First-principles data

- amorphous InGaZnO4 of low density (4.75 g/cm³), O atom (neighbours Zn at 1.89 Å (which has 3 O), Zn at 1.96 Å (4 O), In at 2.08 Å (3 O); 4.04 Å from the defect) at an O vacancy (charge +1; the missing O was bonded to 2 In and 1 Zn; nearest metals In at 2.1 Å, Zn at 2.5 Å, In at 2.5 Å, Ga at 3.1 Å and Ga at 3.6 Å): HSE06 on r2SCAN geometries (remark: not checked against measurements; a learned potential made the glass; this form is never the stable one in HSE06) isotropic component of the ¹⁷O hyperfine tensor -54.7 MHz, ¹⁷O hyperfine coupling A$_{xx}$ (smallest-magnitude principal value) -42.8 MHz, ¹⁷O HFC tensor principal value of intermediate magnitude -43.1 MHz, largest-magnitude principal component of the oxygen-17 hyperfine interaction -78.1 MHz
- amorphous multicomponent oxide with In, Ga and Zn cations in a mole ratio of 1:3:6, O atom (neighbours Ga at 1.83 Å (which has 4 O), Zn at 1.93 Å (4 O), Zn at 2.01 Å (5 O), Ga at 2.28 Å (5 O); 2.53 Å from the defect) at interstitial H (charge 0; as H on metal; nearest metals Zn at 1.8 Å, Zn at 1.8 Å, Ga at 2.9 Å, Ga at 2.9 Å and Zn at 3.2 Å): HSE06 on r2SCAN geometries (remark: a learned potential made the glass; the structure isn't a minimum in HSE06; this form is never the stable one in HSE06) isotropic component of the ¹⁷O hyperfine tensor -25.5 MHz, ¹⁷O hyperfine coupling A$_{xx}$ (smallest-magnitude principal value) -10.9 MHz, ¹⁷O HFC tensor principal value of intermediate magnitude -11.0 MHz, largest-magnitude principal component of the oxygen-17 hyperfine interaction -54.7 MHz
- amorphous gallium-zinc oxide (5:1 Ga:Zn), O atom (neighbours Ga at 1.90 Å (which has 3 O), Ga at 1.91 Å (5 O), Ga at 1.97 Å (5 O); 3.41 Å from the defect) at an O vacancy (charge +1; the missing O was bonded to 3 Ga; nearest metals Ga at 1.9 Å, Ga at 2.1 Å, Ga at 2.4 Å, Ga at 2.4 Å and Ga at 3.2 Å): r²SCAN (remark: not checked against measurements; a learned potential made the glass; this form is never the stable one in HSE06) isotropic component of the ¹⁷O hyperfine tensor -62.6 MHz, ¹⁷O hyperfine coupling A$_{xx}$ (smallest-magnitude principal value) -49.9 MHz, ¹⁷O HFC tensor principal value of intermediate magnitude -50.1 MHz, largest-magnitude principal component of the oxygen-17 hyperfine interaction -87.7 MHz
- amorphous indium-zinc oxide (1:5 In:Zn), O atom (neighbours Zn at 1.92 Å (which has 4 O), Zn at 1.99 Å (4 O), Zn at 2.01 Å (4 O), In at 2.21 Å (5 O); 2.47 Å from the defect) at interstitial H (charge 0; as H on metal; nearest metals Zn at 1.7 Å, Zn at 1.8 Å, Zn at 2.9 Å, Zn at 3.2 Å and Zn at 3.2 Å): r²SCAN (remark: a learned potential made the glass; this form is never the stable one in HSE06) isotropic component of the ¹⁷O hyperfine tensor -29.2 MHz, ¹⁷O hyperfine coupling A$_{xx}$ (smallest-magnitude principal value) -12.9 MHz, ¹⁷O HFC tensor principal value of intermediate magnitude -13.1 MHz, largest-magnitude principal component of the oxygen-17 hyperfine interaction -61.6 MHz